Computed values

Calculations on a (110) slab of Sr2HfSiO6 (Fm-3m, no. 225) (5.5 Å thin film) with PBEsol yield an ionization potential (IP) of 4.82 eV.

Calculations on a (10-10) slab of Sc2AlN3 (P-3m1, no. 164) (10.8 Å thin film) with r2SCAN yield an ionization potential (IP) of 4.02 eV.

With LDA, we obtain for a (110) slab of zincblende GaN (11.1 Å thin film) an ionization potential (IP) of 5.94 eV. When GaN (P63mc) is measured, the ionisation energy is 7.5 eV (p-type; sum of electron affinity and band gap).

Calculations on a (010) slab of SiO2 (Pna2_1, no. 33) (14.2 Å thin film) with HSEsol yield an ionization potential (IP) of 9.36 eV. In experiments on SiO2 (amorphous), the ionisation energy is 9.4 eV.